Calculations on Cr on B's site in BN in F-43m (charge -1, spin 2, about Cs symmetry, nucleus: B with 4 N at 1.49 to 1.59 Å, 2.6 Å from the atom with the most spin, mean of 4 alike) with hybrid DFT (HSE06) yield a quadrupole coupling eQVzz/h of ¹¹B of -0.63 MHz, a field-gradient asymmetry η of 0.49, a net spin on the atom (in its Voronoi cell) of 0.025 electrons, a net s spin on the atom (in its PAW sphere) of 0.002 electrons and a net p spin on the atom (in its PAW sphere) of 0.004 electrons.